YScSeS [R3m]; r2SCAN; energy of formation: -2.0 eV/atom
Ti2AuB3 [P-3m1]; r2SCAN; energy of formation: -0.9 eV/atom
β-lead(II) oxide; vdW-DF3-opt2; step in the vacuum level across a free layer: 0.00 eV
Cu2SeS [P3m1], (10-10) surface; r2SCAN; surface energy: 0.4 J/m2
TbBiTe [P4/nmm, No. 129], (111)-oriented surface; r2SCAN+rVV10; surface energy: 0.6 J/m2
MnAl [I41/amd]; r2SCAN; largest atomic moment: 3.17 μB; magnetisation: 1.26 T; size of the spin polarisation at Fermi level: 36 %; lead of parallel spins over the best other order: 42 meV per magnetic atom; vs lab value: MnAl (L1_0, P4/mmm): saturation magnetisation = 0.704 T; MnAl (τ, P4/mmm): ordered moment = 1.94 μB (for Mn)
CsTa14Nb4W16S4 [P4/mmm]; r2SCAN; energy of formation: -0.3 eV/atom
NaAgSiS₃ [Cc, No. 9]; r2SCAN+rVV10; energy of formation: -0.8 eV/atom
K₂Ba₅F₁₂ [P1, No. 1]; r2SCAN+rVV10; volume: 21 Å³/atom
Li₂Ni₂Ga₃ [R-3m, No. 166]; r2SCAN, harmonic; lowest optical phonon at Γ (negative if imaginary) by r2SCAN: 112 cm⁻¹; highest phonon at Γ without the LO shift by r2SCAN: 467 cm⁻¹; lowest phonon among the waves that double the cell (negative if imaginary) by r2SCAN: 65 cm⁻¹; most imaginary phonon (negative, or 0 if there is none) by r2SCAN: 0 cm⁻¹; top of the phonon spectrum by r2SCAN: 479 cm⁻¹; mean phonon frequency by r2SCAN: 218 cm⁻¹
La₂Si₃ [Cmcm, No. 63], (010)-oriented surface; r2SCAN (remark: on (010), with the saddle 0.05 eV below the gas); barrier to splitting gaseous N2 in r2SCAN: 0.00 eV
CaLa₂SnO₆ [R-3, No. 148]; r2SCAN; shear modulus: 56 GPa; Young's modulus: 143 GPa
10H-zinc sulphide, (11-20)-oriented surface; the study of adsorption in HSE06+D4 (starting from r2SCAN's structures); adsorption energy of CO by HSE06+D4: -0.43 eV
LaRhAs [I4₁md, No. 109]; r2SCAN; density: 7.96 g/cm³; energy above competing phases: -2 meV/atom; cohesive energy: 5.36 eV/atom; states at Fermi level: 0.50 per eV per atom
Rb₂LiGaAs₂ [Ibam, No. 72]; HSE06+D3; volume: 25 Å³/atom
Mg2Sn7Te10 [R-3m], (0001) surface; r2SCAN; work function: 6.3 eV
Mg22Ti6O27 [Cmmm], neutral Ti vacancy, Ti-rich; r2SCAN; defect formation energy: 0.6 eV
AlNbO₃ [P-6m2, No. 187]; r2SCAN; net moment: 0.0 μB/atom
MgGa₃Te₄ [P-3m1, No. 164]; r2SCAN; bulk modulus: 34 GPa
HfZrC [R3m, No. 160]; r2SCAN; net moment: 0.0 μB/atom
Sc₂Ti₈C₉ [C2/m, No. 12]; r2SCAN; shear modulus: 151 GPa; Young's modulus: 365 GPa
Ca₂CrRe₂O₁₂ [C2/c, No. 15]; r2SCAN; net moment: 0.0 μB/atom
KRhGeSeS3 [R-3]; r2SCAN; energy of formation: -0.8 eV/atom
Zr₂AuN [P6₃/mmc, No. 194], (10-11)-oriented surface; r2SCAN; work function: 3.8 eV